Simulation summary

[r2SCAN ΔSCF on r2SCAN+rVV10 geometries] amorphous InGaZnO4 with 6.9 OH per nm², N atom (in C10H31N5Ta; bonded to 2 C and Ta, and to Ga of the surface) of reacted Ta(NMe2)5 (turned into C10H31N5Ta (with H from the slab, on Ga and O)), coverage 0.86 per nm² (remark: not checked against measurements; one small patch, and a learned potential made the glass; the surface is metastable, as it has a lower form; other products may be lower): core-level N 1s binding-energy shift (relative to N bonded to 2 C and Ta in gaseous Ta(NMe2)5, the mean over its unlike such atoms) = 0.56 eV, initial-state part of the N 1s shift (relative to N bonded to 2 C and Ta in gaseous Ta(NMe2)5, the mean over its unlike such atoms) = 1.41 eV, final-state (screening) part of the N 1s shift (relative to N bonded to 2 C and Ta in gaseous Ta(NMe2)5, the mean over its unlike such atoms) = -0.85 eV
[r2SCAN-D4//ωB97X-D3(BJ)] gas-phase dissociative ionization e⁻ + AlMe(CF3) → Al(CF3) + CH3⁺ + 2 e⁻ (remark: not checked against measurements): thermodynamic energy threshold E_thr at 0 K = 12.15 eV